## Ru(0001) with one hcp-bound O atom per four top-layer Ru atoms (2×2 periodicity), C atom (bonded to 3 H and N) of intact adsorbed MeNH2, coverage 0.99 per nm²
r2SCAN+rVV10 results
r(C-H): 1.09 Å
r(C-N): 1.48 Å
Δz above the uppermost heavy atom of the adsorbate-free surface: 2.0 Å

## amorphous SiO2 with 2.1 OSiMe3 and 2.1 OH per nm², C atom (in C4H8O; bonded to H, O and C, and to C of the surface) of reacted butanal (turned into C5H11O (with CH3 from the slab, on Si)), coverage 0.69 per nm²
r2SCAN+rVV10 results
remark: one small patch, and a learned potential made the glass; the surface is metastable, as it has a lower form; other products may be lower
r(C-H): 1.10 Å
r(C-O): 1.44 Å
length of the C–C bond: 1.52 Å
C–C(surface) bond distance: 1.52 Å
Δz above the uppermost heavy atom of the adsorbate-free surface: 0.6 Å